First-principles data

cyclo-C(CH2CH3)CH2CH2CH2CH2 adsorption structure on Ru(10-11) by rev-vdW-DF2 -> d_min(C–Ru), adsorbate C to surface Ru 2.16 angstrom, d_min(H–Ru), adsorbate H to surface Ru 1.84 angstrom, largest C-C bond length inside the adsorbate 1.54 angstrom, C–H bond length in the adsorbate 1.25 angstrom